{"compound": "NpAs2", "space_group": "P4/nmm", "method": "r2SCAN meta-GGA", "interband part of Im ε(ω) at a photon energy of 3 eV": 13, "interband part of Im ε(ω) at a photon energy of 5 eV": 9.4}
{"compound": "Ba11GaSb9", "space_group": "Iba2", "method": "r²SCAN+rVV10", "dNN(Ga–Sb) [Å]": 2.84, "NN Sb–Sb separation [Å]": 2.85, "dNN(Ba–Sb) [Å]": 3.31}